First-principles data

Within SOGGA11, TaPd6Al in P4/mmm, no. 123 is found to have a density of states within about 0.4 eV of the Fermi level of 0.214 states/eV per atom. Within r2SCAN+rVV10, the (110) face of Y3Co2Ni in P4/mmm, no. 123 (slab thickness = 4.7 Å) is found to have a computed band gap of 0.00 eV. A neutral sulfur vacancy (site 2 of 7) in W3VS7Se in Pm, no. 6 (relative to the pure elements, supercell of 24 atoms) was studied in r2SCAN+D3(BJ), where its defect formation energy equals 3.57 eV. Within PBEsol, the (100) face of ordered LaP0.8Sb0.2 in C2/m, no. 12 (slab thickness = 6.2 Å) is found to have a surface energy of 1.52 J/m². Within optB86b-vdW, TiTaCo3Cu in R3m, no. 160 is found to have a density of states within about 0.4 eV of the Fermi level of 1.344 states/eV per atom. Ga4AlBN4Sb2 in Cm was studied in AM05, where its computed band gap equals 0.00 eV. Within r²SCAN, ordered Sr1.5Ca1.5Sn5 in C2, no. 5 is found to have a density of 5.396 g/cm³, a mean distance to the nearest neighbour of 3.133 Å, a lattice constant a of 8.493 Å, a lattice constant b of 10.55 Å, a lattice constant c of 10.79 Å and a β of the conventional cell of 90.34 °. RuPtNi2Al2 in P4mm, no. 99 was studied in AM05, where its density of states within about 0.4 eV of the Fermi level equals 0.873 states/eV per atom. Within PBEsol, a chlorine substitutional on oxygen in Ba2IrZnO6 in Fm-3m, no. 225 (sublattice concentration 1/18) (remark: not the ground state) is found to have a substitution energy of 1.74 eV. The (10-10) face of Fe5Sn in P-3m1, no. 164 (slab thickness = 14.2 Å) was studied in HSE06, where its density of states within about 0.2 eV of the Fermi level equals 0.256 states/eV per atom, its spin polarisation near the Fermi level equals -12.22 % and its largest spin moment on one atom equals 3.077 μB. Within r²SCAN, an arsenic substitutional on aluminum in RuAl2 in I4/mmm, no. 139 (sublattice concentration 1/18) is found to have a computed gap between filled and empty levels of 0.000 eV. Within BEEF-vdW, MgHf5N6 in C2/m, no. 12 is found to have a density of states within about 0.4 eV of the Fermi level of 0.229 states/eV per atom. LiCu3ZrTe4 in P-43m, no. 215 was studied in PBEsol, where its volume equals 25.2 Å³ per atom. A neutral S vacancy in K2HSBr in P21/m (40-atom cell) was studied in HSE06, where its computed widest gap near the Fermi level equals 4.106 eV and its computed gap between filled and empty levels equals 4.106 eV. An indium substitutional on manganese in MgMnHfSe4 in Imma, no. 74 (sublattice concentration 1/4) was studied in PET-OMat-S (machine-learned potential), where its substitution energy equals 0.10 eV. A ruthenium substitutional on iridium in CrIr3 in Pm-3m, no. 221 (sublattice concentration 1/24) was studied in PBEsol (remark: doubtful), where its substitution energy equals 0.33 eV. Within SOGGA11, Sc3CoIn3Ge2 in P31m, no. 157 is found to have a density of states within about 0.4 eV of the Fermi level of 0.467 states/eV per atom. ordered Mo0.25W0.75O2F2 in Imm2, no. 44 was studied in r2SCAN+rVV10, where its volume equals 12.4 Å³ per atom. Within PBEsol, a neutral Mo vacancy in TaNbWMo in F-43m (32-atom cell, from the pure elements) is found to have a defect formation energy of 3.35 eV. Within HSE06, the (001) face of ordered Mg0.5Zn0.5SiO3 in C2/c, no. 15 (slab thickness = 9.9 Å) is found to have a computed smallest direct gap of 4.365 eV. Within PET-OMat-S (machine-learned potential), NaBaAgSnS4 in I-4, no. 82 is found to have an elastic constant C11 of 62.06 GPa, an elastic constant C12 of 33.93 GPa, an elastic constant C13 of 25.31 GPa, an elastic constant C33 of 39.06 GPa and an elastic constant C44 of 13.07 GPa. The (101) face of YB2C2 in I4/mcm, no. 140 (slab thickness = 10.6 Å) was studied in optB86b-vdW, where its work function equals 3.36 eV. Within PBEsol+DMFT, Fe6GaSi in P4/mmm is found to have a largest lasting moment of a d shell in the paramagnet of 2.370 μB and a largest instantaneous moment of a d shell of 2.635 μB. Within PBEsol, ZnHf2O5 in Cmcm, no. 63 is found to have an energy of formation of -3.05 eV per atom. Nb5Ru6Pt in C2/m, no. 12 was studied in HSE06, where its density of states within about 0.4 eV of the Fermi level equals 0.436 states/eV per atom. Within PBEsol, Zr3RuO in Cmcm, no. 63 is found to have a bulk modulus of 173 GPa. Within rev-vdW-DF2, ordered SrAg2Sn0.5Ge1.5 in P-4m2, no. 115 is found to have a density of states within about 0.4 eV of the Fermi level of 0.415 states/eV per atom. Within r2SCANh, sodium peroxide in C2/m, no. 12 is found to have a computed band gap of 3.70 eV. A tungsten substitutional on niobium in YNb2Al4 in I4/mmm, no. 139 (sublattice concentration 1/8) was studied in OFR2, where its density of states within about 0.4 eV of the Fermi level equals 0.519 states/eV per atom. AuAg4Al in Cmmm, no. 65 was studied in PET-OMat-S (machine-learned potential), where its energy of formation equals -0.12 eV per atom. Within PBEsol, the (11-20) surface of LuPtP in P-6m2 (6.1 Å film) is found to have a surface energy of 1.62 J/m². Ag3In in P63/mmc, no. 194 was studied in PBEsol, where its energy of formation equals -0.07 eV per atom.